Calculated properties

crystal & case & functional & remark & energy change on moving the solute from a substitutional site in bulk Ru to the segregation site [eV] \\
\hline
niobium impurity at the (11-22)[1-100] symmetric tilt boundary in hexagonal close-packed ruthenium & replacing Ru at the most open boundary site, coverage of one solute atom per 0.95 nm² & r²SCAN & this method missed its lab check & -0.35 \\